Simulation summary

## CsFeCu3As2 (P-3m1)
r²SCAN+rVV10 results
density: 6.54 g/cm³
energy above competing phases: 38 meV/atom
cohesive energy: 3.67 eV/atom
states at Fermi level: 0.29 per eV per atom

## TaMoN₂ (P6₃/mmc, no. 194)
r²SCAN results
density: 12.17 g/cm³
cohesive energy: 6.69 eV/atom
states at Fermi level: 0.25 per eV per atom

## filled skutterudite NaFe₄Sb₁₂
r²SCAN results
density: 7.23 g/cm³
energy above competing phases: 37 meV/atom
cohesive energy: 2.97 eV/atom
states at Fermi level: 0.35 per eV per atom

## Rb₂NiO₂ (I4/mmm, no. 139)
r²SCAN results
density: 3.85 g/cm³
energy above competing phases: -40 meV/atom
cohesive energy: 3.67 eV/atom

## MnCoB (Pmma, no. 51)
r²SCAN results
density: 7.20 g/cm³
cohesive energy: 4.99 eV/atom
states at Fermi level: 0.275 per eV per atom

## La₂MgAl₂ (Cmmm, no. 65)
r²SCAN results
density: 4.25 g/cm³
cohesive energy: 3.68 eV/atom
states at Fermi level: 1.09 per eV per atom

## sodium pyrosilicate (Na₆Si₂O₇) (R3̄, no. 148)
GGA-PBEsol results
density: 2.77 g/cm³

## Ti₂Fe₄GaAs (P4/mmm, no. 123)
r²SCAN results
density: 8.15 g/cm³
energy above competing phases: 175 meV/atom
cohesive energy: 4.46 eV/atom

## TlFeF₄ (Ama2, no. 40)
GGA-PBE results
density: 4.40 g/cm³
energy above competing phases: 27 meV/atom
cohesive energy: 3.99 eV/atom

## Na₂V₂As₂O (I4/mmm, no. 139)
r²SCAN results
density: 4.33 g/cm³
energy above competing phases: -20 meV/atom
cohesive energy: 4.01 eV/atom
states at Fermi level: 0.36 per eV per atom

## ordered In₀.₂₅Al₀.₇₅As (I4̄2m, no. 121)
r²SCAN results
density: 4.27 g/cm³
energy above competing phases: 5 meV/atom
cohesive energy: 3.64 eV/atom

## ZnCr₂O₂Cl₄ (C2/m, no. 12)
r²SCAN+rVV10 results
density: 3.32 g/cm³
energy above competing phases: 28 meV/atom
cohesive energy: 4.08 eV/atom